First-principles data

crystal	case	functional	remark	result
α-cristobalite SiO$_{2}$ (101) with silanol number α$_{OH}$ = 4.9 nm⁻² (single silanols)	surface O atom (bonded to Si, and to Sb of the adsorbate; 0.4 Å below the adsorbate-free surface's top heavy atom) beside the adsorbed product of the step O-Sb(OEt)2* + H → O-Sb(OEt)(OCHMe)* + H2 (earlier: Sb(OEt)3 binds at O-H and loses OEt as EtOH), coverage = 0.61/nm2	HSE06 ΔSCF on r²SCAN+rVV10 geometries	its lab check passed, but had no case like this; the product may have lower forms; less sure, as electrons probably drifted into a level that the hole pulls down	core-level O 1s binding energy (from the vacuum level of the adsorbate-free surface, calibrated to one measured line) 537.00 eV; core-level O 1s binding-energy shift (relative to the substrate's own line) -0.96 eV
hydroxyl-covered wurtzite-type ZnO(0001) bearing 5.6 bridge-bonded OH groups per square nanometer	surface O atom (bonded to H and Zn, and to Sn of the adsorbate; donating an H bond to O; 0.6 Å above the adsorbate-free surface's top heavy atom) beside the adsorbed product of the step O-H* + Sn(iPr)(NMe2)3 → O-Sn(iPr)(NMe2)2* + HNMe2, coverage = 0.92/nm2	HSE06 ΔSCF on r²SCAN+rVV10 geometries	its lab check passed, but had no case like this; the slab has an unscreened polarization field; the slab's own field lowers the top's lines by roughly 0.2 eV against the substrate's; the product may have lower forms	core-level O 1s binding energy (from the vacuum level of the adsorbate-free surface, calibrated to one measured line) 534.74 eV; core-level O 1s binding-energy shift (relative to the substrate's own line) 1.63 eV
Ir(111) surface with a 1/4 ML (2×2) oxygen overlayer in fcc hollow sites	O atom (in OS; bonded to S) of reacted SOCl2 (split into ClOS (on Ir and O) and Cl (on Ir)), coverage = 0.98/nm2	RPBE ΔSCF on r²SCAN+rVV10 geometries	other products may be lower	core-level O 1s binding energy (from the Fermi level, calibrated to one measured line) 530.70 eV
hydroxylated monoclinic ZrO2(-111), with 4.5 bridging OH per nm²	surface O atom (bonded to 3 Zr, and to Zr of the adsorbate; 0.8 Å below the adsorbate-free surface's top heavy atom) beside the adsorbed product of the step O-Zr(C5H5)(NMe2)2* + O3 → O-Zr(C5H5)(NMe2)(NMeCH2-OOOH)* (earlier: ZrCp(NMe2)3 binds at O-H and loses NMe2 as HNMe2), coverage 0.75 per nm²	PBEsol ΔSCF on r²SCAN+rVV10 geometries	its lab check passed, but had no case like this; the product may have lower forms	core-level O 1s binding energy (from the vacuum level of the adsorbate-free surface, calibrated to one measured line) 534.77 eV; core-level O 1s binding-energy shift (relative to the substrate's own line) -0.06 eV
HfO$_{2}$(-111) (monoclinic, fluorinated, F coverage 18.3 nm⁻²)	O atom (bonded to H and O) of intact adsorbed H2O2, coverage = 0.76/nm2	HSE06 ΔSCF on r²SCAN+rVV10 geometries	its lab check passed, but had no case like this; the surface is metastable, as it has a lower form; a bond of the surface opens; less sure, as electrons probably drifted into a level that the hole pulls down	core-level O 1s binding energy (from the vacuum level of the adsorbate-free surface, calibrated to one measured line) 541.59 eV; core-level O 1s binding-energy shift (relative to the substrate's own line) 3.64 eV
La$_{2}$O$_{3}$(0001) (hexagonal phase, clean surface)	surface O atom (bonded to 3 La, and to Si of the adsorbate; 0.6 Å above the adsorbate-free surface's top heavy atom) beside reacted SiHCl3 (split into Cl2HSi (on La and O) and Cl (on La)), coverage = 0.83/nm2	r²SCAN ΔSCF on r²SCAN+rVV10 geometries	its lab check passed, but had no case like this; other products may be lower; a little less sure, as it converged slowly	core-level O 1s binding energy (from the vacuum level of the adsorbate-free surface, calibrated to one measured line) 535.76 eV
hydroxylated α-Al$_{2}$O$_{3}$(0001) surface with 15.3 bridging OH groups per nm²	surface O atom (bonded to 2 Al, and to Al of the adsorbate; accepting an H bond from O; level with the adsorbate-free surface's top heavy atom) beside the adsorbed product of the step O-AlEt2* + O3 → O-AlEt(CH2CH2-OOOH)* (earlier: AlEt3 monomer binds at O-H and loses Et as C2H6), coverage = 0.73/nm2	r²SCAN ΔSCF on r²SCAN+rVV10 geometries	its lab check passed, but had no case like this; the product may have lower forms	core-level O 1s binding energy (from the vacuum level of the adsorbate-free surface, calibrated to one measured line) 533.80 eV; core-level O 1s binding-energy shift (relative to the substrate's own line) -0.44 eV; initial-state part of the O 1s shift (relative to the substrate's own line) -0.65 eV; final-state (screening) part of the O 1s shift (relative to the substrate's own line) 0.21 eV
surface-hydroxylated anatase TiO$_{2}$(001) (4.7 OH_t/nm²)	O atom (in C2H3O2; bonded to C, and to Ti of the surface) of the adsorbed product of the step OH* + AcOH → OAc* + H2O, coverage = 0.78/nm2	HSE06 ΔSCF on r²SCAN+rVV10 geometries	the real surface's full reconstruction is left out; the product may have lower forms	core-level O 1s binding energy (from the vacuum level of the adsorbate-free surface, calibrated to one measured line) 537.43 eV; core-level O 1s binding-energy shift (relative to the substrate's own line) 1.67 eV
pristine Cu$_{2}$O(111)	surface O atom (bonded to 3 Cu, and to Al of the adsorbate; 0.4 Å below the adsorbate-free surface's top heavy atom) beside reacted AlMe3 (split into CH3Al (on O), CH3 (on O) and CH3CuO (with CuO from the slab, with no bond to the surface)), coverage = 0.81/nm2	HSE06 ΔSCF on r²SCAN+rVV10 geometries	its lab check passed, but had no case like this; another termination may be more stable; the surface is metastable, as it has a lower form; includes a rearrangement of the slab; other products may be lower	core-level O 1s binding energy (from the vacuum level of the adsorbate-free surface, calibrated to one measured line) 535.69 eV; core-level O 1s binding-energy shift (relative to the substrate's own line) 0.02 eV
hydroxylated rutile SnO$_{2}$(110) with 4.7 terminal and 4.7 bridging OH per nm²	surface O atom (bonded to Sn, and to Sn of the adsorbate; 0.1 Å above the adsorbate-free surface's top heavy atom) beside the adsorbed product of the step O-H* + O-Sn(NMe2)3* → (O)2Sn(NMe2)2* + HNMe2 (earlier: Sn(NMe2)4 binds at O-H and loses NMe2 as HNMe2), coverage = 0.78/nm2	HSE06 ΔSCF on r²SCAN+rVV10 geometries	its lab check passed, but had no case like this; the product may have lower forms	core-level O 1s binding energy (from the vacuum level of the adsorbate-free surface, calibrated to one measured line) 535.58 eV; core-level O 1s binding-energy shift (relative to the substrate's own line) -0.45 eV
OH-terminated amorphous Ta$_{2}$O$_{5}$ (4.7 OH nm⁻²)	surface O atom (bonded to 2 Ta; 1.9 Å below the adsorbate-free surface's top heavy atom) beside the adsorbed product of the step O-H* + O-Ta(NMe2)4* → (O)2Ta(NMe2)3* + HNMe2 (earlier: Ta(NMe2)5 binds at O-H and loses NMe2 as HNMe2), coverage = 0.79/nm2	PBEsol ΔSCF on r²SCAN+rVV10 geometries	its lab check passed, but had no case like this; one small patch, and a learned potential made the glass; the surface is metastable, as it has a lower form; the product may have lower forms	core-level O 1s binding energy (from the vacuum level of the adsorbate-free surface, calibrated to one measured line) 535.09 eV; core-level O 1s binding-energy shift (relative to the substrate's own line) -0.25 eV
OH-terminated amorphous InGaZnO$_{4}$ (6.9 OH nm⁻²)	surface O atom (bonded to Ga, and to Zr of the adsorbate; 0.4 Å below the adsorbate-free surface's top heavy atom) beside the adsorbed product of the step O-H* + O-Zr(NEtMe)3* → (O)2Zr(NEtMe)2* + HNEtMe (earlier: Zr(NEtMe)4 binds at O-H and loses NEtMe as HNEtMe), coverage = 0.86/nm2	PBEsol ΔSCF on r²SCAN+rVV10 geometries	its lab check passed, but had no case like this; one small patch, and a learned potential made the glass; the surface is metastable, as it has a lower form; the product may have lower forms	core-level O 1s binding energy (from the vacuum level of the adsorbate-free surface, calibrated to one measured line) 534.58 eV; core-level O 1s binding-energy shift (relative to the substrate's own line) -0.07 eV
clean β-Ga$_{2}$O$_{3}$(010) slab	surface O atom (bonded to H and 2 Ga; level with the adsorbate-free surface's top heavy atom) beside reacted HF (split into F (on Ga) and H (on O)), coverage = 0.73/nm2	r²SCAN ΔSCF on r²SCAN+rVV10 geometries	its lab check passed, but had no case like this; the surface is metastable, as it has a lower form; other products may be lower	core-level O 1s binding energy (from the vacuum level of the adsorbate-free surface, calibrated to one measured line) 538.69 eV; core-level O 1s binding-energy shift (relative to the substrate's own line) 2.35 eV; initial-state part of the O 1s shift (relative to the substrate's own line) 1.46 eV; final-state (screening) part of the O 1s shift (relative to the substrate's own line) 0.89 eV
clean Mo(110)	O atom (bonded to C, and to 2 Mo of the surface; one of 2 alike) of intact adsorbed dicobalt hexacarbonyl tert-butylacetylene, coverage = 0.65/nm2	RPBE ΔSCF on r²SCAN+rVV10 geometries	its lab check passed, but had no case like this; partly dissociated, with a bond stretched by over 18%	core-level O 1s binding energy (from the Fermi level, calibrated to one measured line) 531.30 eV